Calculated properties

[r²SCAN + Landauer transport] S at the Σ11 (332) symmetric tilt boundary about [1-10] in fcc Cu, interstitial, 3.34 solute atoms/nm² (remark: this method missed its lab check on pure metals' clean boundaries; may not be converged): ΔRA relative to the clean boundary = 0.28 fΩ m², area-specific resistance = 0.462 fΩ m², electron reflection coefficient R (mean) = 34.2 %, ballistic Landauer conductance per unit area = 0.7390 ×10¹⁵ S/m²
[ωB97M-V//ωB97X-D3(BJ)] gaseous Ru(OMe)2, name: dimethoxoruthenium: E(anion, optimized) − E(anion, neutral geometry) = -0.13 eV